Calculated properties

formula; case; theory; remark; result
Si2Cl6 on EtCp-precovered (1.9 nm⁻²) Ni/Si-terminated NiSi(111); 1.54 nm² surface supercell; r2SCAN+rVV10//rev-vdW-DF2; the same calculation in rev-vdW-DF2 missed its lab check on clean surfaces; binding energy to the surface (negative if bound) -0.62 eV
SiH3N(CH3)2 adsorbed at 1.8 C6H6 nm⁻² precoverage on the Si-terminated tetragonal MoSi2(112) surface; 1.65 nm² surface supercell; r2SCAN+rVV10//rev-vdW-DF2; "the same calculation in rev-vdW-DF2 missed its lab check on clean surfaces; an adsorbed state may be short-lived"; binding energy to the surface (negative if bound) -0.87 eV
SiH2Cl2 adsorbed on the CO-precovered Si-terminated NiSi2(111) surface (7.8 CO/nm²); 1.15 nm² surface supercell; r2SCAN+rVV10//rev-vdW-DF2; "the same calculation in rev-vdW-DF2 missed its lab check on clean surfaces; the surface itself rearranges; the layer rearranges into a lower form than its reference; an adsorbed state may be short-lived; the layer has a lower arrangement that the search missed; the layer is metastable"; "binding energy to the surface (negative if bound) -0.46 eV; change in adsorption energy relative to the clean surface (positive = weaker binding) -0.10 eV"
AlMe2(OiPr) adsorbed on fluorinated rutile TiO2(110), with 5.2 terminal F and 5.2 bridging F per nm²; coverage 0.87 per nm², intact; HSE06-D3//r2SCAN+rVV10; "not checked against measurements; depends on the slab's thickness; counts from the monomer, though the vapour can be largely dimers; the surface is metastable, as it has a lower form; at best metastable, as a reacted form is lower in r2SCAN+rVV10; a bond of the surface opens"; ΔE_ads (negative means binding) -1.61 eV